Calculated properties

1. Mg4GeSiO8 (space group Ima2), Ag substituting for Mg (site 1 of 4), 1 in 8: DFT-LDA (remark: doubtful: it includes the strain energy of another functional's geometry) substitution energy E_sub 6.53 eV
2. Sc3InGaN5 (space group Cm, monoclinic), Mg_Sc defect (site 3 of 3), 1 out of 9: DFT (PBEsol) substitution energy E_sub 3.28 eV
3. D019 WIr3, Re_W defect, 1 out of 6: optB88-vdW (remark: doubtful: it includes the strain energy of another functional's geometry) substitution energy E_sub 0.89 eV
4. SnGeSi (space group P3m1), Ga substituting for Ge (next to 3 Ge and 1 Sn), 1 in 8: DFT (PBEsol) substitution energy E_sub 0.04 eV
5. Hf2Ru2AsP (space group P-6, hexagonal), Pb_As defect (next to 6 Hf and 3 Ru), 1 out of 6: PET-OMat-S (machine-learned potential) substitution energy E_sub 3.02 eV
6. CdZnS2 (space group R3m), Cu substituting for Zn, 1 in 7: revPBE (remark: doubtful: it includes the strain energy of another functional's geometry) substitution energy E_sub 2.03 eV
7. S2ScTl (space group P63/mmc, no. 194), Hg atom occupying a Sc lattice site, +1% biaxial strain in the (0001) plane, 1/8 doping: MACE-MPA-0 (machine-learned potential) substitution energy E_sub 5.46 eV
8. TiWC (space group P3m1, trigonal), Hf_Ti defect, 1 out of 9: DFT (r2SCAN) substitution energy E_sub 0.28 eV
9. KTiPBr2 (space group P-6m2, hexagonal), Sn_P defect, 1 out of 7: DFT (PBE) (remark: doubtful: it includes the strain energy of another functional's geometry) substitution energy E_sub 0.57 eV
10. zirconium nitride chloride, Br_Cl defect in a sheet, 1 out of 8: DFT (PBE) (remark: doubtful: it includes the strain energy of another functional's geometry) substitution energy E_sub 0.37 eV
11. CsCl-type iron monoaluminide, Si_Al defect, 1 out of 16: DFT (PBEsol) (remark: doubtful: it includes the strain energy of another functional's geometry) substitution energy E_sub -0.87 eV
12. Li4CaCdGe2 (space group R-3m, rhombohedral), In_Ca defect, 1 out of 4: DFT (PBEsol) (remark: doubtful: it includes the strain energy of another functional's geometry) substitution energy E_sub 0.63 eV
13. TiSnS4 (space group P3m1, trigonal), Bi_Sn defect, 1 out of 4: DFT-LDA (remark: doubtful: it includes the strain energy of another functional's geometry) substitution energy E_sub 1.66 eV
14. ScInAlN3 (space group P3m1, trigonal), Pb_In defect, 1 out of 4: DFT (r2SCAN) (remark: doubtful: it includes the strain energy of another functional's geometry) substitution energy E_sub 2.95 eV
15. SrAuSi3 (space group I4mm, tetragonal), As_Si defect (5-fold site), 1 out of 15: r2SCAN+D3(BJ) (remark: doubtful: it includes the strain energy of another functional's geometry) substitution energy E_sub -0.08 eV
16. Zn2HgSeTe2 (space group I-4m2, tetragonal), Li_Hg defect, 1 out of 5: DFT (PBEsol) (remark: doubtful) substitution energy E_sub -0.76 eV
17. HfZrC2 (space group R-3m, rhombohedral), N_C defect, 1 out of 14: DFT (PBEsol) substitution energy E_sub -2.43 eV
18. SnGe5 (space group P3m1, trigonal), Ga_Sn defect, 1 out of 4: PET-OMat-S (machine-learned potential) substitution energy E_sub -0.15 eV
19. NbW2SnS8 (space group P-6m2, hexagonal), Te_S defect (site 2 of 4), 1 out of 24: DFT-LDA (remark: doubtful: it includes the strain energy of another functional's geometry) substitution energy E_sub 1.60 eV
20. germanium nitride (space group I-43d, cubic), Ga_Ge defect, 1 out of 12: SevenNet-0 (machine-learned potential) substitution energy E_sub 0.37 eV
21. Sn2GeSiO8 (space group P2, monoclinic), Sb_Ge defect, 1 out of 4: DFT (PBEsol) (remark: doubtful) substitution energy E_sub 2.30 eV
22. InGa3Te4 (space group P3m1, trigonal), Zn_Ga defect (site 1 of 3), 1 out of 12: DFT-LDA (remark: doubtful: it includes the strain energy of another functional's geometry) substitution energy E_sub 0.44 eV
23. Ge2SiC (space group P3m1, trigonal), Mg_Si defect, 1 out of 9: DFT (PBEsol) substitution energy E_sub 0.65 eV
24. ScInN2 (space group P2/m, monoclinic), S_N defect (site 3 of 4), 1 out of 12: DFT (PBEsol) substitution energy E_sub 1.61 eV
25. Ba2SrTi3O9 (space group P4mm, tetragonal), Zr_Ti defect (site 2 of 3), 1 out of 6: DFT (PBE) substitution energy E_sub -0.86 eV
26. Si3Ge2Sn (space group P3m1, trigonal), B_Si defect (next to 3 Si and 1 Sn), 1 out of 12: DFT (PBE) (remark: doubtful) substitution energy E_sub 0.76 eV
27. Al3GaO6 (space group Cm, monoclinic), Ge_Ga defect, 1 out of 4: DFT-LDA (remark: doubtful: it includes the strain energy of another functional's geometry) substitution energy E_sub 2.91 eV
28. PdCd3 (space group Pm-3m, cubic), Pt_Pd defect, 1 out of 8: RPBE (remark: doubtful: it includes the strain energy of another functional's geometry) substitution energy E_sub 0.24 eV
29. TaMoS2Se2 (space group P-6m2, hexagonal), Fe_Ta defect, 1 out of 4: DFT (PBEsol) (remark: doubtful: it includes the strain energy of another functional's geometry) substitution energy E_sub 1.97 eV
30. GeSiCSn (space group R3m), N substituting for C, 1 in 7: DFT (PBE) substitution energy E_sub -0.44 eV
31. BaCaSb4 (space group Pm, monoclinic), Ge_Sb defect (site 4 of 4), 1 out of 16: DFT (PBE) substitution energy E_sub 0.19 eV
32. NbSi2C3 (space group P3m1, trigonal), N_C defect (next to 1 Nb and 3 Si), 1 out of 12: DFT (r2SCAN) substitution energy E_sub -1.59 eV